Computed values

When the niobium antimonide NbSb4 (C2/c) is calculated with PBEsol, the density is 7.041 g/cm³, the mean distance to the nearest neighbour is 2.740 Å, the lattice constant a is 6.438 Å, the lattice constant b is 13.25 Å, the lattice constant c is 6.791 Å and the β of the conventional cell is 109.1 °.
When HfNbSi2O7 (C2) is calculated with r²SCAN, the density is 5.607 g/cm³, the mean distance to the nearest neighbour is 1.712 Å, the lattice constant a is 6.627 Å, the lattice constant b is 7.925 Å, the lattice constant c is 5.017 Å and the β of the conventional cell is 98.88 °.
When the Nb-Mo-Pd compound Nb2MoPd (P4/mmm) is calculated with r²SCAN, the density is 9.665 g/cm³, the mean distance to the nearest neighbour is 2.767 Å, the lattice constant a is 3.254 Å, the lattice constant c is 6.298 Å and the mean distance from the Nb site to its 14 nearest neighbours is 2.973 Å.
When the manganese zinc chloride MnZnCl2 (C2/m) is calculated with PBEsol, the density is 3.276 g/cm³, the mean distance to the nearest neighbour is 2.741 Å, the lattice constant a is 6.070 Å, the lattice constant b is 3.531 Å, the β of the conventional cell is 102.6 ° and the mean distance from the Zn site to its 12 nearest neighbours is 3.608 Å.
When the mercury gallium fluoride HgGaF4 (P-1) is calculated with r2SCAN+D3(BJ), the density is 6.784 g/cm³, the mean distance to the nearest neighbour is 1.931 Å, the lattice constant a is 3.822 Å, the lattice constant b is 6.128 Å, the lattice constant c is 8.004 Å and the mean distance from the F site to its first shell of neighbours is 1.993 Å.
When BaSrSbCl (R3m) is calculated with r²SCAN, the density is 4.220 g/cm³, the mean distance to the nearest neighbour is 3.322 Å, the lattice constant a is 4.885 Å, the lattice constant c is 21.83 Å and the mean distance from the Sb site to its 6 nearest neighbours is 3.325 Å.
When InCdBiBr4Cl2 (C2) is calculated with HSE06, the density is 4.247 g/cm³, the mean distance to the nearest neighbour is 2.793 Å, the lattice constant a is 7.148 Å, the lattice constant b is 12.54 Å, the lattice constant c is 7.217 Å and the β of the conventional cell is 91.97 °.
We ran r²SCAN on lanthanum sulfide (La2S3) (R-3) and found that its density is 3.927 g/cm³, its mean distance to the nearest neighbour is 2.865 Å, its lattice constant a is 7.372 Å, its lattice constant c is 20.16 Å and its mean distance from the La site to its 6 nearest neighbours is 2.907 Å. In the lab, La2S3 (phase not stated) shows a density of 5000 kg/m³.